crystal  symmetry  system  measured  method  remark  result
SiC  P-6m2, No. 187  +3.6% biaxial strain in the (0001) plane  unstrained SiC (alpha, wurtzite, P63mc): hole mass 1 m_e (300 K)  r2SCAN+rVV10  doubtful  orientationally averaged effective hole mass (harmonic average) 0.730 m_0
CaCO3  Pnma, No. 62  -  -  r2SCAN meta-GGA  -  effective mass of electrons 1.31 m_0
ScNiBi intermetallic  F-43m, No. 216  on the lattice of ScNiSb  -  r2SCAN meta-GGA  doubtful: the gap is so narrow that the bands may be inverted  orientationally averaged effective hole mass (harmonic average) 0.285 m_0
MgZnO2  P3m1  +1% biaxial strain in the (0001) plane  -  DFT (PBE)  -  lowest zone-center optical phonon frequency (negative if imaginary) 131.7 cm-1; ⟨ε_∞⟩ 3.792
CuBiS2  Pnma  +2.4% biaxial strain in the (001) plane  -  RPBE  -  effective mass of electrons 0.38 m_0
IrAl5Cu intermetallic  P-6m2, No. 187  +4.5% biaxial strain in the (0001) plane, other dimensions held  -  DFT (PBE)  doubtful  strain-induced change in total energy 36.19 meV atom⁻¹
BeZnSTe  Cm  -0.8% biaxial strain in the (001) plane  -  DFT (PBEsol)  -  effective mass of electrons 0.36 m_0
potassium zirconium molybdenum oxide K2ZrMoO6  P4/mmm, No. 123  -  -  DFT (PBE)  -  electronic density of states near the Fermi level (within about 0.2 eV) 0.113 states/eV per atom